| Compound | Symmetry | Case | Method | Remark | Transition level above valence band (+1/0) [eV] | Transition level below conduction band (+1/0) [eV] |
|---|---|---|---|---|---|---|
| LiTbSe2 | R-3m, #166 | Li_{i} | hybrid DFT (HSE06) | 4f levels left out | 2.29 | 0.02 |